Calculated properties

PBEsol+DMFT predicts that CoPt2(10-10) surface in No. 189 (thickness t = 6.3 Å) has a max. long-lived d moment (PM state) of 1.857 μB and a largest instantaneous d-shell moment m_inst of 2.064 μB.
PBEsol+DMFT predicts that Cd substituting for Au (next to 4 Al, 1 Au and 5 Mn) in Mn2Au3Al in P4mm (1 in 12) has a max. long-lived d moment (PM state) of 3.840 μB and a largest instantaneous d-shell moment m_inst of 3.924 μB.
PBEsol+DMFT predicts that the (110) surface of ErPd2Sn in Fm-3m (7.1 Å film) has a max. long-lived d moment (PM state) of 0.010 μB, a largest instantaneous d-shell moment m_inst of 0.732 μB and a quasiparticle mass enhancement 1/Z of 1.012.
PBEsol+DMFT gives a neutral O vacancy (site 1 of 4) in NaCu2H2Se2O10 in C2/m (34-atom cell) a max. long-lived d moment (PM state) of 0.977 μB and a largest instantaneous d-shell moment m_inst of 1.147 μB.
PBEsol+DMFT gives Ir10CoNi in No. 8 a max. long-lived d moment (PM state) of 0.621 μB, a largest instantaneous d-shell moment m_inst of 1.597 μB and a quasiparticle mass enhancement 1/Z of 1.223.
PBEsol+DMFT gives CrSnO4(1 0 0) surface in No. 119 (thickness t = 3.8 Å) a max. long-lived d moment (PM state) of 1.923 μB, a largest instantaneous d-shell moment m_inst of 2.312 μB and a quasiparticle mass enhancement 1/Z of 3.772.
PBEsol+DMFT gives Mo12SnPb3 in No. 202 a max. long-lived d moment (PM state) of 0.000 μB, a largest instantaneous d-shell moment m_inst of 1.779 μB and a quasiparticle mass enhancement 1/Z of 1.131.
PBEsol+DMFT gives a neutral hydrogen interstitial (H_i) in Mn2Ga2S5 in No. 164 (36-atom host supercell) (remark: not the ground state) a max. long-lived d moment (PM state) of 4.729 μB and a largest instantaneous d-shell moment m_inst of 4.758 μB.
PBEsol+DMFT predicts that WTi2IrO8 in No. 35 has a max. long-lived d moment (PM state) of 0.083 μB and a largest instantaneous d-shell moment m_inst of 1.188 μB.
PBEsol+DMFT predicts that Mn3Ru3ZnP4 in No. 187 has a max. long-lived d moment (PM state) of 2.349 μB and a largest instantaneous d-shell moment m_inst of 2.862 μB.
PBEsol+DMFT predicts that a germanium substitutional on selenium (Ge_Se) in 1T-VSe2 (1-in-18 replacement) has a max. long-lived d moment (PM state) of 0.956 μB and a largest instantaneous d-shell moment m_inst of 2.049 μB.
PBEsol+DMFT gives an iridium substitutional on cobalt (Ir_Co) (next to 9 Co and 3 Mo) in MoCo5 in No. 189 (1-in-30 replacement) a max. long-lived d moment (PM state) of 0.465 μB and a largest instantaneous d-shell moment m_inst of 1.780 μB.
PBEsol+DMFT gives La2Co3PtAs4 in No. 115 a max. long-lived d moment (PM state) of 0.971 μB and a largest instantaneous d-shell moment m_inst of 1.605 μB.
PBEsol+DMFT gives a lead substitutional on copper (Pb_Cu) in Cu2CrGaO4 in No. 12 (1-in-8 replacement) a max. long-lived d moment (PM state) of 2.908 μB and a largest instantaneous d-shell moment m_inst of 3.053 μB.
PBEsol+DMFT predicts that a zinc substitutional on iron (Zn_Fe) in FeB in No. 63 (1-in-12 replacement) has a max. long-lived d moment (PM state) of 0.740 μB and a largest instantaneous d-shell moment m_inst of 1.804 μB.
PBEsol+DMFT gives a gallium substitutional on zinc (Ga_Zn) in La2FeZnC in No. 123 (with 16.7% gallium) a max. long-lived d moment (PM state) of 0.841 μB and a largest instantaneous d-shell moment m_inst of 1.990 μB.